First-principles data

| Formula | Space group | System | Functional | Remark | E<sub>form</sub> [eV atom⁻¹] | observed |
|---|---|---|---|---|---|---|
| Pb<sub>2</sub>SSe | P-1 | ordered P-1 structure | LAK | doubtful: it includes the strain energy of another functional's geometry | -0.64 | - |
| AuBiCr<sub>2</sub>O<sub>6</sub> | R3 | - | PBE+U | - | -1.54 | - |
| RbPb2I5 | I4/mcm | - | PET-MAD-S 1.6 (machine-learned potential) | - | -1.15 | - |
| wurtzite aluminum antimonide | P6<sub>3</sub>mc | - | GGA-PBE | - | -0.18 | AlSb (F-43m): formation enthalpy -50.4 kJ/mol (298 K) |
| W<sub>2</sub>Ti<sub>2</sub>Si<sub>3</sub>Ge | Pm | - | GGA-PBE | doubtful: it includes the strain energy of another functional's geometry | -0.23 | - |
| SnWS2Se2 | P2/m | - | r²SCAN+rVV10 | doubtful: it includes the strain energy of another functional's geometry | -0.42 | - |
| HfTaMoC<sub>3</sub> | P-3m1 | P-3m1 chemical order, 0% hetero-pairs | r²SCAN | - | -0.61 | - |
| WMo<sub>3</sub>Se<sub>4</sub>Te<sub>4</sub> | Pm | - | GGA-PBE | doubtful: it includes the strain energy of another functional's geometry | -0.37 | - |
| TiTa | Pmmn | - | GGA-PBE | doubtful: it includes the strain energy of another functional's geometry | 0.12 | - |
| CdZnW2O8 | P2 | - | TPSS | doubtful: it includes the strain energy of another functional's geometry | -1.83 | - |
| HfCoNi<sub>2</sub>Si<sub>4</sub> | Pm | - | WC | doubtful: it includes the strain energy of another functional's geometry | -0.51 | - |
| AuAg | P6<sub>3</sub>/mmc | - | MACE-MPA-0 (machine-learned potential) | - | 0.16 | Ag0.5Au0.5 (alloy, Fm-3m): formation enthalpy -0.95 kcal/mol (solid solution) |
| MoReS4 | P-3m1 | - | PBE+D3(BJ) | - | -0.71 | - |
| BeZnS<sub>2</sub> | I-42d | - | GGA-PBE | - | -0.92 | - |
| HfTi<sub>4</sub>N<sub>5</sub> | I4/m | - | PET-OMat-S (machine-learned potential) | - | -1.78 | - |
| VCrCSi | R3m | - | PET-OMat-S (machine-learned potential) | - | -0.32 | - |
| ZrSn<sub>3</sub>S<sub>8</sub> | R-3m | - | r²SCAN | - | -0.77 | - |
| Ta4WN5 | P-6m2 | - | GGA-PBE | doubtful: it includes the strain energy of another functional's geometry | -0.93 | - |
| potassium trifluorostannate(II) (KSnF<sub>3</sub>) | Pm-3m | - | GGA-PBE | - | -2.39 | - |
| Hf2Zr3O10 | C2/m | - | revTPSS | doubtful: it includes the strain energy of another functional's geometry | -3.45 | - |
| BaCaTi<sub>2</sub>O<sub>6</sub> | Pm | - | r²SCAN | doubtful: it includes the strain energy of another functional's geometry | -3.38 | - |
| Zn<sub>5</sub>S<sub>4</sub>Se | R3m | - | GGA-PBE | - | -0.78 | - |
| Ba<sub>2</sub>CaHf<sub>3</sub>O<sub>9</sub> | Amm2 | - | WC | doubtful: it includes the strain energy of another functional's geometry | -3.39 | - |
| Al<sub>7</sub>N<sub>2</sub>P<sub>3</sub>As<sub>2</sub> | Imm2 | - | GGA-PBE | - | -0.60 | - |